Formula, Symmetry, Method, Remark, Result
CsSnSb, R3m, mBEEF, -, ΔH_f -0.4 eV per atom
L12 AgPt3, -, SCAN, doubtful, DOS within ~0.2 eV of E_F 0.838 states/eV per atom
triclinic AlHg2I4In, No. 1, PBEsol, -, ΔH_f -0.5 eV per atom
trigonal N6Ta2TiW3, No. 156, r²SCAN, -, V/N 10 Å³/atom